First-principles data

Within DFT-PBEsol, Na2InAlSeS3 (space group No. 1) is found to have a transverse sound velocity v_t of the polycrystalline aggregate of 1.819 km s⁻¹ and a Θ_D (elastic) of 208.4 K. Within hybrid DFT (HSE06), CoPt8 (space group No. 139) ((001)-plane biaxial strain: -0.75%) (remark: doubtful) is found to have a volume of 14.9 A^3/atom. Nb2Ga3Pd3 (space group No. 21) was studied in DFT (LDA), where its N(E) within ~0.4 eV of E_F equals 0.764 states/eV per atom. Within AM05, Cs3ClI2 (space group P-3m1) is found to have an effective mass of electrons of 0.38 m_e. Mn2Ge (space group No. 194) (+1% biaxial strain in (0001), no Poisson relaxation) was studied in r2SCAN+rVV10, where its magnetic moment per atom equals 2.16 μB per atom. Within DFT-PBEsol, VSb2 (space group I4/mcm) (-1% biaxial strain in the (110) plane) (remark: without LO-TO splitting) is found to have a highest Γ-point phonon frequency of 255 cm⁻¹. Within PET-OMat-S (machine-learned potential), TaMo6 (space group No. 166) is found to have a volume of 16.1 A^3/atom. Within PET-OMAD-S+D3(BJ) (machine-learned potential), CaMgTe2 (space group No. 63) is found to have a volume of 29.5 A^3/atom. Within DFT-PBEsol, In4NAs3 (space group No. 38) (-2.25% biaxial strain in (001), no Poisson relaxation) is found to have a lowest Γ-point phonon frequency excluding acoustic modes (imaginary reported as negative) of 28.02 cm⁻¹. In5N3P2 (space group No. 160) was studied in DFT (r2SCAN), where its heat of formation equals -0.03 eV atom⁻¹. Within hybrid DFT (HSE06), MgBe2SeS2 (space group No. 9) (-2.4% axial strain in the [001] direction) is found to have a computed direct band gap of 3.893 eV, a total energy per atom referenced to zero strain of 3.365 meV atom⁻¹ and an applied uniaxial stress (σ > 0 for tension) of -2.506 GPa. Zr2Ir3Ga2 (space group No. 166) was studied in mBEEF, where its computed E_gap equals 0.00 eV.